First-principles data

BaTl2MoWO8 [R3m]
functional: SG4
remark: doubtful: the cell and its end members may not have kept one structure
energy of mixing ΔE_mix (reference states: BaTl2Mo2O8 and BaTl2W2O8, both in space group R-3m): 0.137 meV/atom